Within r2SCAN on HSE06 geometries, Si replacing Zr neighboring La replacing Zr in monoclinic ZrO2 in P21/c, monoclinic (charge 0, spin 1/2, about C1 symmetry, nucleus: O with 1 O at 2.13 Å and 3 Zr at 2.19 to 2.27 Å, with the most spin) (remark: a lower, rearranged state exists) is found to have a quadrupole coupling eQVzz/h of ¹⁷O of -10.7 MHz and a net spin on the atom (in its Voronoi cell) of 0.667 electrons. Within LAK on r2SCAN geometries, an In atom (with a share of the trapped electrons; neighbours O at 2.07, 2.21, 2.34 and 2.47 Å; nearest metal In at 2.72 Å; 2.84 Å from the defect) at interstitial H (charge -1; as a hydroxyl; nearest metals Ga at 2.3 Å, Zn at 2.6 Å, Ga at 2.6 Å, In at 2.8 Å and In at 2.8 Å) in amorphous InGaZnO_x (In/Ga/Zn molar ratio 2/1/3) (remark: such values missed their lab check, which had only other elements; a learned potential made the glass; metals trap two of the electrons, and in HSE06 such forms are almost never as stable as charge +1; includes a lasting rearrangement of the glass; the sign means little, as η is near 1) is found to have a quadrupole coupling C_Q of ¹¹⁵In of -337 MHz and a field-gradient asymmetry η of 0.90. Within r2SCAN, an O atom (bonded to 5 Zn; 2.96 Å from the defect) at interstitial H (charge -1; as H on metal; nearest metals Zn at 1.5 Å, Zn at 1.8 Å, Zn at 2.1 Å, Zn at 2.7 Å and Zn at 3.1 Å) in amorphous indium zinc oxide with an atomic In:Zn ratio of 1:3 (remark: such values missed their lab check; a learned potential made the glass; usually not the lowest form at this charge) is found to have a quadrupole coupling C_Q of ¹⁷O of 1.84 MHz and a field-gradient asymmetry η of 0.64. Within PBEsol on HSE06 geometries, Ge replacing La neighboring F replacing O in hexagonal La2O3 in P-3m1, trigonal (charge -1, spin 1/2, on the O site with 4 La at a mean 2.39 Å, about C1 symmetry, nucleus: Ge with 2 O at 1.93 to 1.99 Å and 1 La at 3.24 Å, part of the defect and with the most spin) (remark: this charge is never the stable one) is found to have a net spin on the atom (in its Voronoi cell) of 0.430 electrons.